[MACE-MPA-0 (machine-learned potential)] GeSiCSn (P6₃mc, No. 186), Al atom occupying a Ge lattice site (Al_{Ge}), 1 in every 8 substituted: substitution energy = 0.67 eV
[PBEsol] ordered Sn₁.₅Ge₀.₅C (P3m1, No. 156): DOS near EF (about ±0.2 eV) = 0.245 states/eV per atom
[PBEsol+D3] ordered Ga₂P₀.₅Sb₀.₅Bi (I4̄2m, No. 121) (remark: doubtful: it includes the strain energy of another functional's geometry): formation energy from the elements = -0.07 eV/atom
[PBEsol] ordered W₀.₅Mo₀.₅S₀.₅Te₁.₅ (Pmc2₁, No. 26), nanosheet, 2-layer (remark: doubtful): VBM depth below vacuum = 4.31 eV
[PBE+rVV10L] Al₂NiPt (Pmn2₁, No. 31), (100) surface plane, 4.1-Å-thick slab (remark: doubtful: it includes the strain energy of another functional's geometry): γ_surf = 1.89 J m⁻²
[PBEsol] TiNiGe (Pnma): calculated occupied-unoccupied gap = 0.000 eV
[r²SCAN] Ba2SrTi3O9 (Pm), neutral Ti vacancy (site 2 of 2), 30-atom cell, from the pure elements: formation energy E_f = 15.58 eV
[rSCAN] La9Pd4Pt2 (P1) (remark: doubtful: it includes the strain energy of another functional's geometry): La₃Pt₂–La₃Pd₂ mixing energy (R3̄ endmembers as reference) = -2.105 meV atom⁻¹
[PBEsol] BN (F4̄3m, No. 216): formation energy from the elements = -1.38 eV/atom [experimental value: formation enthalpy = -266.1 kJ/mol (cubic (c-BN), 298 K)]
[r2SCAN+SOC] LiAuAsCl (Pmmn), (010) surface, 7.1 Å film (remark: doubtful: it includes the strain energy of another functional's geometry): γ_surf = 0.52 J m⁻²
[PBEsol+D3(BJ)] MgSiAs₂ (P3m1, No. 156), (112̄0) surface plane, 8.0-Å-thick slab (remark: doubtful: it includes the strain energy of another functional's geometry): γ_surf = 0.60 J m⁻²
[PBEsol] Co₂Fe (P6̄m2, No. 187), (112̄0) surface plane, 7.3-Å-thick slab: DOS near EF (about ±0.2 eV) = 0.922 states/eV per atom, spin polarization P close to the Fermi level = -63.12 %, highest spin moment of any atom = 2.894 μ_B
[PBE] FeMnLa₂Si₂ (P4̄m2, No. 115): DOS near EF (about ±0.4 eV) = 0.905 states/eV per atom, spin polarization P close to the Fermi level = -39.24 %, highest spin moment of any atom = 2.260 μ_B
[LDA] MgCaSe₂ (P4/mmm, No. 123): harmonic average of the effective mass of holes over crystal directions = 0.307 m0, polycrystalline shear modulus in the Voigt-Reuss-Hill approximation = 39.85 GPa, Young's modulus (Voigt–Reuss–Hill average) = 98.38 GPa, Poisson's ratio (Hill) = 0.234, polycrystalline longitudinal sound velocity = 5.264 km/s, transverse elastic wave velocity in the polycrystal = 3.100 km/s
[PBEsol] ordered CsGeI₀.₅ClBr₁.₅ (P1, No. 1) (remark: doubtful: it includes the strain energy of another functional's geometry): Cs₂Ge₂Cl₃Br₃–Cs₂Ge₂I₃Br₃ mixing energy (Cm endmembers as reference) = 6.427 meV atom⁻¹
[HSE06+D3(BJ)] ordered Sc₀.₇₅Al₀.₂₅N (C2/m, No. 12), neutral antisite Sc on the Al sublattice (Sc_{Al}), calculated in a cell of 32 atoms: calculated max. energy gap near EF = 1.197 eV, calculated occupied-unoccupied gap = 1.197 eV
[LDA] epsilon-Cu3Sn (Pmmn), (100) surface, 8.4 Å film: γ_surf = 1.19 J m⁻²
[MACE-MPA-0 (machine-learned potential)] Y4HfTi2SnO14 (C2/m): volume = 12.6 Å3/atom
[PET-MAD-S 1.6 (machine-learned potential)] NiTiSi₂ (Pmn2₁, No. 31), (100) surface plane, 5.7-Å-thick slab: γ_surf = 1.61 J m⁻²
[PBEsol] AcN (P6₃mc, No. 186), (101̄0) surface plane, 11.0-Å-thick slab (remark: doubtful: the gap is so narrow that the bands may be crossed or inverted): calculated lowest direct band-gap energy E_dir = 0.441 eV
[PBE] ordered Zr₀.₅Hf₀.₅N (P4/mmm, No. 123), (110) surface plane, 9.0-Å-thick slab (remark: doubtful: it includes the strain energy of another functional's geometry): γ_surf = 1.50 J m⁻²
[PBEsol] OsSbS (P21/c): formation energy from the elements = -0.32 eV/atom
[PBEsol] InAlO3 (C2/m): volume = 11.8 Å3/atom
[GFN1-xTB (tight binding)] ordered Al₀.₃₇₅In₀.₁₂₅Ga₀.₅As (R3m, No. 160): c44 = 20.92 GPa, highest Γ-point phonon frequency of the simulation cell = 341.9 1/cm
[PBEsol] NbAsP, (100)-cut slab, about 8 Å thick, orientation given in the ordered crystal's axes, with antimony in place of the outermost arsenic: calculated energy band gap = 0.00 eV
[LDA] Pt3SSe5 (R3), sheet, 1 layer: calculated lowest direct band-gap energy E_dir = 1.546 eV
[LDA] ordered In₀.₅Ga₀.₅Sb (P3m1, No. 156), (112̄0) surface plane, 8.9-Å-thick slab (remark: doubtful: it includes the strain energy of another functional's geometry): γ_surf = 0.48 J m⁻²
[PBE] Cd2SbPS6, neutral Sb-on-Cd antisite in a sheet, 30-atom cell (remark: doubtful): vacuum work function = 4.87 eV
[PBE] AgInSeTe (I212121), neutral In interstitial, 32-atom cell: maximum host-atom displacement Δr_max = 1.466 Å
[PBEsol] MoWO₅ (Amm2, No. 38): volume = 13.1 Å3/atom
[SevenNet-0 (machine-learned potential)] KBBF (Be₂KBO₃F₂), neutral missing Be atom (V_{Be}), vs. pure elements, 36 atoms/cell: formation energy E_f = 9.25 eV
[GW (G₀W₀@PBEsol)] ZnO (F-43m): calculated energy band gap = 1.59 eV [experimental value: band gap = 3.27 eV (zinc blende)]